{"formula": "CdLi2Cl4", "sg": "Fd-3m", "xc": "PBE+D3", "reciprocal of the direction-averaged inverse hole effective mass [m_0]": 1.464, "Voigt–Reuss–Hill shear modulus [GPa]": 9.42, "Young's modulus (Voigt–Reuss–Hill average) [GPa]": 25.81, "elastic tensor component C11 [GPa]": 37.45, "elastic tensor component C12 [GPa]": 31.19, "elastic tensor component C44 [GPa]": 18.86}
{"formula": "SnMgGe2O4", "sg": "Amm2", "xc": "rVV10", "reciprocal of the direction-averaged inverse hole effective mass [m_0]": 1.396, "highest Γ-point phonon frequency of the simulation cell [cm⁻¹]": 580.4}
{"formula": "Pb10ZnCdTe12", "sg": "C2/m", "xc": "r²SCAN", "remark": "doubtful", "reciprocal of the direction-averaged inverse hole effective mass [m_0]": 0.235}
{"formula": "In6Te2Se3S", "sg": "Cm", "xc": "PBE+D3(BJ)", "reciprocal of the direction-averaged inverse hole effective mass [m_0]": 0.242, "formation energy referenced to the Cm phases of In6Se5S and In6Te5S [meV per atom]": 7.832}
{"formula": "Pb3S2Se", "sg": "Imm2", "xc": "AM05", "reciprocal of the direction-averaged inverse hole effective mass [m_0]": 0.152}
{"formula": "LuBiAl2O6", "sg": "R3", "xc": "revPBE", "reciprocal of the direction-averaged inverse hole effective mass [m_0]": 1.617}
{"formula": "Y4Ti3SnO14", "sg": "R-3m", "xc": "TPSS", "remark": "doubtful", "reciprocal of the direction-averaged inverse hole effective mass [m_0]": 1.135}
{"formula": "AlGa3In2Sb6", "sg": "Cm", "xc": "r²SCAN", "remark": "doubtful: the gap is so narrow that the bands may be inverted", "reciprocal of the direction-averaged inverse hole effective mass [m_0]": 0.068}
{"formula": "Mo4TeSeS6", "case": "freestanding sheet", "xc": "GLLB-SC", "reciprocal of the direction-averaged inverse hole effective mass [m_0]": 0.620}
{"formula": "AlInCdO4", "sg": "R3m", "xc": "GGA-PBEsol", "reciprocal of the direction-averaged inverse hole effective mass [m_0]": 2.469, "Voigt–Reuss–Hill shear modulus [GPa]": 39.22, "Young's modulus (Voigt–Reuss–Hill average) [GPa]": 108.9, "elastic tensor component C11 [GPa]": 218.4, "elastic tensor component C12 [GPa]": 120.5}
{"formula": "HfZrS2TeSe", "sg": "C2", "xc": "rSCAN", "reciprocal of the direction-averaged inverse hole effective mass [m_0]": 1.431}
{"formula": "MoW2S3Se3", "sg": "Cm", "xc": "GLLB-SC", "reciprocal of the direction-averaged inverse hole effective mass [m_0]": 0.776}